Simulation summary

lutetium rhodium germanide (Lu2Rh3Ge) in R-3m, rhombohedral by DFT-PBEsol → bulk resistivity at room temperature 28 micro-ohm cm
Ni6In2C in Fm-3m by DFT-r2SCAN → bulk resistivity at room temperature 19 micro-ohm cm
Y2PdNiAl4 intermetallic in Amm2, orthorhombic by DFT-PBEsol → bulk resistivity at room temperature 28 micro-ohm cm
MgPt2Al intermetallic in P4/mmm, tetragonal by DFT-PBEsol → bulk resistivity at room temperature 4 micro-ohm cm
BaScPt2Zn intermetallic in I-4m2, tetragonal by DFT-r2SCAN → bulk resistivity at room temperature 33 micro-ohm cm
ZrAgInAl intermetallic in Pmmm, orthorhombic, using the ZrZnInAl cell parameters by DFT-PBEsol → bulk resistivity at room temperature 13 micro-ohm cm
scandium gallium oxide (Sc3GaO) in Pm-3m, cubic by DFT-r2SCAN → bulk resistivity at room temperature 32 micro-ohm cm
CaMgLaAg intermetallic in P4mm, tetragonal by DFT-PBEsol → bulk resistivity at room temperature 49 micro-ohm cm
Nb2TaMo intermetallic in C2/m, monoclinic by DFT-PBEsol → bulk resistivity at room temperature 11 micro-ohm cm
CaNiSiGe2 in I4mm, tetragonal by DFT-r2SCAN → bulk resistivity at room temperature 19 micro-ohm cm
IrNiCu4 intermetallic in P4/mmm, tetragonal by DFT-r2SCAN → bulk resistivity at room temperature 10 micro-ohm cm
nickel tin antimonide (Ni2SnSb) in P-6m2, hexagonal, +1.2% equibiaxial strain in (0001) by DFT-PBEsol → bulk resistivity at room temperature 7 micro-ohm cm
Cu4BP in P4/mmm by DFT-r2SCAN → bulk resistivity at room temperature 8 micro-ohm cm
SrZnGaN in P4/nmm by DFT-r2SCAN → bulk resistivity at room temperature 16 micro-ohm cm
SrAlPt2Sn intermetallic in I-4m2, tetragonal by DFT-PBEsol → bulk resistivity at room temperature 14 micro-ohm cm
ZrGaSe in P4/nmm by DFT-r2SCAN → bulk resistivity at room temperature 33 micro-ohm cm
LiPdGa2 in Fm-3m by DFT-r2SCAN (remark: doubtful: two programs disagree under PBEsol) → bulk resistivity at room temperature 11 micro-ohm cm
HfRh4Zn2Si in P4/mmm by DFT-r2SCAN → bulk resistivity at room temperature 15 micro-ohm cm
zirconium tantalum phosphide (ZrTaP) in P-62m, hexagonal by DFT-PBEsol (remark: doubtful) → bulk resistivity at room temperature 171 micro-ohm cm
tantalum titanium molybdenum phosphide (TaTiMo2P4) in Pmm2, orthorhombic by DFT-r2SCAN → bulk resistivity at room temperature 26 micro-ohm cm
W2TiB2 in P4/mbm by DFT-r2SCAN → bulk resistivity at room temperature 14 micro-ohm cm
HfZr3C2N2 in Pmmm, orthorhombic by DFT-PBEsol → bulk resistivity at room temperature 13 micro-ohm cm
Hf3TiC2N2 in Cmmm by DFT-PBEsol → bulk resistivity at room temperature 16 micro-ohm cm
scandium silicide (Sc3Si5) in P-62m, hexagonal by DFT-r2SCAN → bulk resistivity at room temperature 41 micro-ohm cm
TaTiMo2 intermetallic in C2/m, monoclinic by DFT-r2SCAN → bulk resistivity at room temperature 16 micro-ohm cm
CaTiB4 in P6/mmm by DFT-r2SCAN → bulk resistivity at room temperature 15 micro-ohm cm
lutetium titanium nitride (LuTiN2) in R-3m, rhombohedral by DFT-PBEsol → bulk resistivity at room temperature 16 micro-ohm cm
WCu4Al intermetallic in Cmmm, orthorhombic by DFT-r2SCAN → bulk resistivity at room temperature 27 micro-ohm cm
Ta2CoAl3 intermetallic in R-3m, rhombohedral, at a pressure of 5 GPa by DFT-PBEsol → bulk resistivity at room temperature 33 micro-ohm cm
BaLaTe2 in P4/mmm by DFT-PBEsol → bulk resistivity at room temperature 27 micro-ohm cm
Rh3Sn in P63/mmc by DFT-PBEsol → bulk resistivity at room temperature 29 micro-ohm cm
PdPtGeSi in Pmc21, orthorhombic, using the CoPtGeSi cell parameters by DFT-PBEsol → bulk resistivity at room temperature 14 micro-ohm cm